Calculated properties

Compound & Functional & Remark & Net spin moment (charge +1) [μB] \\
\hline
Y_W point defect in suspended monolayer 2H-WS2 & HSE06 & the spin is unsure; such sites, shapes and spins missed their lab check & 2 \\